formula & space group & theory & cell volume per atom [Å³/atom] \\
\hline
TiLaSbO6 & P312 & r²SCAN+U & 13.7 \\